(101)-oriented α-cristobalite SiO2 with 4.9 single surface silanol groups per square nanometer, etch step (*O)2SiF2 + HCl(g) + NH3(g) → (*O)SiClF2 + *OH + NH3(g) (HCl breaking the Si-O back bond, with NH3 as the proton's relay; once the site has reacted with 1 HF), 1.63 nm² slab model | HSE06-D3(BJ)//r2SCAN+rVV10 with a CCSD(T) cluster correction (remark: r2SCAN+rVV10 missed its lab check on barriers; a higher saddle may lie on the way; the saddle covers only a later part of the step; the saddle covers only part of the step) | backward barrier from the surface-bound products 0.12 eV
amorphous InGaZnO4, hydroxyl's H at interstitial H (charge +1) | LAK on r2SCAN geometries (remark: such values missed their lab check, which had only other elements; a learned potential made the glass; some sites aren't minima in HSE06; some sites include a lasting rearrangement of the glass) | unsigned quadrupolar coupling C_Q of the ²H nucleus, average of 66 sites 0.238 MHz | min. absolute ²H QCC (C_Q, 66 sites) 0.112 MHz | max abs(C_Q) for ²H over 66 sites 0.312 MHz | ²H NQCC (C_Q) magnitude scatter (1σ, N = 66 sites) 0.041 MHz
non-crystalline In–Ga–Zn oxide with [In]:[Ga]:[Zn] = 1:2:1, O atom (of a hydroxyl; neighbours In at 2.16 Å (which has 5 O), In at 2.24 Å (5 O), In at 2.65 Å (5 O); H at 0.974 Å; 0.97 Å from the defect) at an O vacancy holding two H (charge +2; as one H on metal and a hydroxyl; the missing O was bonded to 2 In, 1 Ga and 1 Zn; nearest metals Zn at 2.0 Å, In at 2.2 Å, In at 2.3 Å, Ga at 2.5 Å and In at 3.4 Å) | r²SCAN (remark: not checked against measurements; a learned potential made the glass; without the cell's charged background, about 0.2 eV higher per unit of positive charge; with the core hole its sign may differ) | initial-state chemical shift of the O 1s binding energy from its mean in the defect-free film 1.45 eV | O 1s binding energy shift without final-state effects, relative to the same atom in the absence of the defect 2.02 eV
GaP (space group F-43m), Ga vacancy at the P core of the Lomer edge dislocation, Burgers vector 1/2⟨110⟩, line along ⟨110⟩, glide plane (001), core structure: 5/7 ring, one defect per 15.4 Å of line | HSE06 on r2SCAN geometries (remark: the same calculation in r2SCAN missed its lab check in Si; may be much too strong, as the cell's other dislocations add to the shear; includes the potential of a charged line, which depends on the cell; the crystal between the cell's cores is strongly sheared) | binding energy to the dislocation (positive = attractive) for a mid-gap Fermi level, charge state -1 at the core and -2 in the bulk 2.48 eV | binding energy to the dislocation in charge state -3 (positive = attractive) 2.22 eV
otherwise clean Ge(001)-2×1, reaction Si2H5* → SiH2* + SiH3* (decomposition of an adsorbed fragment; the group's SiH3 moves to a surface Ge atom that is bonded to its site, and its Si atom bonds to a surface Ge atom that is bonded to its site) at neighbouring atoms of two dimers in one row (Ge-Si2H5 and Ge-H), 2.56 nm² cell | transition-state theory on r2SCAN+rVV10 (remark: this method missed its lab check on barriers; a state with two lone dangling bonds may have a lower, spin-polarized form) | log10 of the rate constant in s⁻¹ at 300 °C 8.3 | log10 of the rate constant in s⁻¹ at 400 °C 9.0 | log10 of the rate constant in s⁻¹ at 500 °C 9.5
freestanding (-111)-oriented monoclinic HfO2 (P21/c) thin film with a thickness of 6 cation layers, no surface passivation, Y incorporated on Hf sites of the second cation layer from the top, 2 per 44 Å² cell along with 1 oxygen vacancy | r2SCAN on r2SCAN+rVV10 geometries (remark: the same calculation in r2SCAN+rVV10 missed its lab check; includes a move of the O vacancy to the surface) | segregation energy of Y dopants from mid-film sites (negative if energetically favourable) -0.509 eV per Y
a CuInP2S6-type monolayer of CuYP2S6, in a form with the mobile ion in the middle plane, moved towards the phosphorus, on the polar form's lattice | r²SCAN (remark: not checked against measurements) | energy relative to the polar phase 179.75 meV per 10-atom cell
reaction 2 Ni(iPr-dad)2(g) + SiCl4(g) → Ni2Si(s) + 2 iPr-dad(g) + 6 C2H4(g) + 4 HCN(g) + 4 HCl(g), iPr-dad: 1,4-diisopropyl-1,4-diazabutadiene | r2SCAN+rVV10//rev-vdW-DF2 (remark: this method missed its lab check, putting depositions too far uphill) | electronic contribution to the reaction energy 14.62 eV | free energy of reaction, ΔG_r, at 200 °C and a partial pressure of 1 bar for each gas 2.93 eV | free energy of reaction, ΔG_r, at 300 °C and a partial pressure of 1 bar for each gas 0.77 eV | free energy of reaction, ΔG_r, at 400 °C and a partial pressure of 1 bar for each gas -1.37 eV
copper (space group Fm-3m, #225), (111) cleavage with Bi replacing Cu atoms at the fracture plane, 6.03 Bi atoms/nm² (1 per 3 primitive surface cells), charge-neutral supercell, cleaved between atomic layers 2.06 Å apart, Bi on the relaxed cleavage surface | r²SCAN | work function Φ (of the face with Bi) 3.98 eV
4H-SiC (space group P63mc), Cl on C's site next to Ti on Si's site, 4H polytype, charge +2, spin 1/2, on the quasi-cubic site of C and the quasi-cubic site of Si, about Cs symmetry, nucleus: Si with 4 C at 1.82 to 1.91 Å, 3.23 Å from the atom with the most spin, mean of 2 alike | HSE | Voronoi spin population of the atom 0.005 electrons | local s-channel spin population (PAW-sphere projection) 0.001 electrons | p-orbital spin population in the atom's PAW sphere 0.002 electrons | N_d↑ − N_d↓ in the atom's PAW sphere 0.001 electrons
Si(100)-(2×1) with every dimer capped by one OH and one H, the OH groups aligned on one side of the row, C atom (in a molecule with no bond to the surface; bonded to H, C and N; C-C 1.37 Å, C-N 1.38 Å) of intact adsorbed imidazole, areal coverage of 0.85 per square nanometer | PBEsol ΔSCF on r2SCAN+rVV10 geometries (remark: the surface is metastable, as it has a lower form) | C 1s core ionization energy (relative to the vacuum level of the surface with no adsorbate, calibrated using one experimental peak) 290.73 eV
lone Co adatom on two epitaxial Ag monolayers strained to the in-plane lattice of the underlying Pt(111) | GGA-PBEsol (remark: not checked against measurements; the added element's arrangement is assumed) | hopping diffusion barrier E_hop along the lowest-barrier direction 0.056 eV